Q: What does r2SCAN give for Se-substituted Si$_{3}$Ge (P-4m2, 2.08% of Si atoms replaced, dopant density 7.5×10²⁰ cm⁻³) (ordered alloy, periodic array of neutral dopants, site beside 2 Si and 2 Ge, at the undoped r2SCAN lattice, a competing form, moved to the site beside 4 Si, site symmetry -42m) (remark: not checked against measurements)?
A: The ΔE vs. the preferred mm2-site-symmetry configuration is 0.27 eV, the mean nearest-neighbour distance of selenium is 2.548 Å and the shift of Se away from its nominal lattice site is 0.00 Å.